Simulation summary

Calculations on the band of the symmetric N-C stretch of CH3 bonded to N (2 modes per cell) at the reacting site after the step O-H* + Mo(NMe2)4 → O-Mo(NMe2)3* + HNMe2 on hydroxylated α-cristobalite SiO2(101) (single silanols, 4.9 OH/nm²) (in-plane cell area of 1.6 nm²) with r²SCAN+rVV10 (remark: the product may have lower forms) yield an avg. bond length (stretching bonds) of 1.462 Å, a longitudinal interatomic force constant (Cartesian IFC) of the bond of 17.6 eV/Å² and an assigned motion's contribution to the vibrational band of 69 %.